We ran harmonic transition-state theory on optB88-vdW//rev-vdW-DF2 on CH3C(O)CHC(CH2)O(ads) → CH2C(O)CHC(CH2)O(ads) + H(ads) on the Rh(100) surface (remark: the same calculation in rev-vdW-DF2 missed its lab check on barriers) and found that its log10 of the forward rate constant in s⁻¹ (200 °C) is 10.5, its log10 of the forward rate constant in s⁻¹ (300 °C) is 10.9, its log10 of the forward rate constant in s⁻¹ (400 °C) is 11.2 and its log10 of the backward rate constant in s⁻¹ (300 °C, per site at unit coverages) is 6.5.

We ran harmonic transition-state theory on optB88-vdW//rev-vdW-DF2 on the reaction CH3CH(CH3)OH* → CH3CH(CH3)O* + H* on Ru(0001) precovered with 3.1 Me-amd per nm² (1.59 nm² cell, Me-amd: N,N'-dimethylacetamidinate) (remark: the same calculation in rev-vdW-DF2 missed its lab check on clean surfaces' barriers; may be too fast, as any rise to the separated fragments isn't counted) and found that its log10 of the forward rate constant in s⁻¹ (200 °C) is 5.0, its log10 of the forward rate constant in s⁻¹ (300 °C) is 6.1, its log10 of the forward rate constant in s⁻¹ (400 °C) is 6.9 and its log10 of the reaction probability per collision from the gas (300 °C, if the layer doesn't block it) is -5.5.